HCN* on Si-terminated NbSi2(10-12) precovered with 3.9 Si*/nm², 1.53 nm² surface supercell / rev-vdW-DF2 (remark: the search may have missed a lower arrangement of the layer) / shortest adsorbate-to-substrate C–Si bond distance 1.93 angstrom / shortest adsorbate-to-substrate N–Si bond distance 1.81 angstrom / shortest adsorbate-to-substrate N–Nb bond distance 2.25 angstrom / carbon–hydrogen bond length in the adsorbate 1.11 angstrom / carbon–nitrogen bond length in the adsorbate 1.51 angstrom